DFT results

- LaV$_{2}$Si$_{2}$C in P4/mmm, neutral Si interstitial (Si$_{\mathrm{i}}$), simulation box of 24 atoms: r²SCAN near-Fermi-level density of states (DOS, window half-width ≈ 0.4 eV) 0.583 states/eV per atom
- Ba$_{2}$AgCu in P-1, neutral missing Ag atom (VAg), simulation box of 32 atoms: GGA-PBEsol near-Fermi-level density of states (DOS, window half-width ≈ 0.4 eV) 0.774 states/eV per atom
- Ir3Zn7 in P-1: r2SCAN+rVV10 near-Fermi-level density of states (DOS, window half-width ≈ 0.4 eV) 0.282 states/eV per atom
- MAX-phase niobium gallium carbide, C-site S (SC), 1/8 substitution: GGA-PBEsol near-Fermi-level density of states (DOS, window half-width ≈ 0.4 eV) 0.450 states/eV per atom